{"compound": "rhombohedral Ti₅Al₂C₃(0001)/fcc Au(111) junction", "method": "r2SCAN+rVV10", "work of separation [J/m2]": 4.26, "smallest cross-interface atomic separation [angstrom]": 2.63, "Φ(Ti₅Al₂C₃) − Φ(Au) [eV]": -0.388}
{"compound": "interface between Cr(110) and Hf-ended SrHfO₃(010) (orthorhombic perovskite structure)", "method": "r2SCAN+rVV10", "remark": "this method failed a lab check: a work of adhesion's change between two substrates", "work of separation [J/m2]": 1.70, "W_adh (upper limit 2 × metal surface energy) [J/m2]": 1.70, "angle of contact [°]": 117}
{"compound": "antifluorite K₂S(110)/kesterite Cu₂ZnSnS₄(001) junction, lattice match 2", "method": "r2SCAN+rVV10", "smallest cross-interface atomic separation [angstrom]": 2.24, "interface dipole barrier [eV]": -1.62}
{"compound": "tetragonal BaTe₃(001) on cubic PtP₂(100)", "method": "r2SCAN+rVV10 with HSE06 band edges", "ΔEv (BaTe₃ relative to PtP₂) [eV]": -0.0161, "ΔEc (BaTe₃ relative to PtP₂) [eV]": -0.391}
{"compound": "Pm-3m SrTiO3(100) on P-421m BaTe3(001)", "method": "r2SCAN+rVV10 with HSE06 band edges", "ΔEv (SrTiO₃ relative to BaTe₃) [eV]": -0.423, "ΔEc (SrTiO₃ relative to BaTe₃) [eV]": 1.53}
{"compound": "MoW on amorphous SiO2", "method": "r2SCAN with HSE06 band edges", "remark": "a learned potential made the glass; doubtful", "barrier height ΦBp [eV]": 5.16}
{"compound": "fcc Au(111)/orthorhombic GeS(100) junction", "method": "r2SCAN+rVV10", "smallest cross-interface atomic separation [angstrom]": 2.67, "interface dipole barrier [eV]": 0.735}
{"compound": "P63/mmc Ru(0001) on Pm-3m TbHg(111)", "method": "r2SCAN+rVV10", "work of separation [J/m2]": 3.15, "smallest cross-interface atomic separation [angstrom]": 2.78, "Φ(Ru) − Φ(TbHg) [eV]": 1.36}
{"compound": "Fm-3m Mg2Si(111) on Fd-3m Si(110), fit 2", "method": "r2SCAN+rVV10 with HSE06 band edges", "ΔEv (Mg₂Si relative to Si) [eV]": 0.187, "ΔEc (Mg₂Si relative to Si) [eV]": -0.391, "experiment": "Mg2Si on Si: Schottky barrier for electrons 0.52 eV (n-type, annealed contact)"}
{"compound": "fcc Pt(110)/tetragonal AlInP₂(100) [zincblende (110)] Schottky contact", "method": "r2SCAN+rVV10 with HSE06 band edges", "remark": "this method failed a lab check: a barrier's change between two metals on one substrate", "barrier height ΦBn [eV]": 1.20, "barrier height ΦBp [eV]": 0.990}
{"compound": "junction between GaAs₀.₁₂₅P₀.₈₇₅ and GaAs, strained to GaAs (001)", "method": "HSE06+SOC", "ΔEc (GaAs relative to GaAs₀.₁₂₅P₀.₈₇₅) [eV]": -0.0832, "ΔEv (GaAs₀.₁₂₅P₀.₈₇₅ relative to GaAs) [eV]": -0.227, "calculated bandgap of GaAs₀.₁₂₅P₀.₈₇₅ [eV]": 1.61, "calculated bandgap of GaAs [eV]": 1.30}
{"compound": "ε-GaSe(0001)/orthorhombic YF₃(101) junction", "method": "r2SCAN+rVV10", "work of separation [J/m2]": 0.282, "smallest cross-interface atomic separation [angstrom]": 2.90, "interface dipole barrier [eV]": -0.245}